First-principles data

Q: What does r2SCAN+rVV10 give for silicon (111) surface, initially bare with a (2×2) adatom and rest-atom structure, with 10.4 × 10¹⁴ F atoms/cm² adsorbed (1.53 nm² cell) (remark: a rebuilt layer, which a real surface needn't reach; from a provisional projection)?
A: The ⟨ICOHP⟩ of F–Si bonds, added F bound to 1 Si is -8.36 eV and the avg. F-Si bond order from ICOBI, added F on 1 Si is 0.68.